DFT results

Formula & Symmetry & Method & Remark & Result \\
\hline
Al₂Fe₃Ga & No. 47 & r2SCAN meta-GGA & - & E_f -0.16 eV atom⁻¹ \\
CuLa₂RbSSe₃ & No. 63 & HSE06 hybrid DFT & - & calculated minimum direct band gap 1.85 eV; calculated band gap including spin-orbit coupling 1.82 eV \\
GeAs & I4mm & r2SCAN meta-GGA & - & plasma frequency 7.93 eV; square root of the mean-square Fermi velocity 14.5 ×10⁵ m/s; ρλ 11.8 ×10⁻¹⁶ Ω m²; min. plasma freq. 2.80 eV; plasma frequency along the direction where it is highest 9.50 eV; resistivity scaling figure of merit ρλ for the best axis 8.23 ×10⁻¹⁶ Ω m² \\
BaF₇Sb & No. 14 & r2SCAN meta-GGA & - & EFG Vzz (Ba) -11.3 ×10²¹ V/m²; EFG asymmetry parameter η at the Ba site 0.82; abs(CQ) for Ba 64.4 MHz; position of the highest-frequency peak in the barium NQR spectrum 35.6 MHz; EFG Vzz (Sb) 3.44 ×10²¹ V/m²; EFG asymmetry parameter η at the Sb site 0.82 \\
AlMnNiPt & No. 119 & r2SCAN meta-GGA & - & average atomic basin volume of manganese from Bader analysis 10.4 Å^3; average atomic basin volume of nickel from Bader analysis 13.6 Å^3; average atomic basin volume of platinum from Bader analysis 23.6 Å^3; average atomic basin volume of aluminum from Bader analysis 5.9 Å^3 \\
N₂OZr₂ & No. 1 & HSE06 hybrid DFT & - & calculated bandgap 2.65 eV \\
TlAg2CaF8 & P2/m & r2SCAN meta-GGA & - & abs(CQ) for Ca 1.13 MHz; position of the highest-frequency peak in the calcium NQR spectrum 0.234 MHz \\
Mn3Co4As & I4/mmm & r2SCAN meta-GGA & metallic, and in good metals electrons carry most of the heat & electronic thermal conductivity at 300 K from the Wiedemann–Franz law (PBEsol) 28 W/mK; B/G 1.85; P-wave velocity VP 6.43 km/s; transverse wave speed cT 3.60 km/s; Debye sound velocity vD 4.01 km/s; θ_Debye 527 K; minimum lattice thermal conductivity κ_min 1.5 W/mK \\